First-principles data

Crystal	Space group	Theory	Result
TcCuBr6	C2/m, no. 12	r2SCAN+U+rVV10	shortest Cu–Br bond length 2.44 angstrom; shortest Tc–Br bond length 2.47 angstrom
CaPtSi	P21/c	r2SCAN	Bader volume averaged over Ca sites 13.4 Å³; Bader volume averaged over Pt sites 28.8 Å³; Bader volume averaged over Si sites 17.4 Å³
Pd7HfP2	I4/mmm, no. 139	r2SCAN	G-modulus 59.7 GPa; modulus of elasticity in tension 161 GPa; Poisson's ratio ν 0.35; volumetric mass density 10.6 g/cm^3; bulk modulus 181 GPa; universal anisotropy 0.14
C19H20Ru	P-1, no. 2	HSE06	computed E_gap 3.21 eV
Cu2ErTbO4	P-3m1, no. 164	r2SCAN shifted to the HSE06 gap	refractive index at 589 nm (E ⊥ c) 2.21; index of refraction along c at a wavelength of 589 nm 2.02
ThCrN2	P4/mmm, no. 123	r2SCAN	electronic density of states N(EF) with SO coupling 0.55 per eV per atom
Sc8Co2Ru	C2/m	r2SCAN	volume per atom 20.0 Å3/atom
CrHgSeO6	C2, no. 5	r2SCAN	2p orbital population per O atom (occupied states) 4.8; normalized first moment of the occupied O 2p projected density of states about the VBM -3.55 eV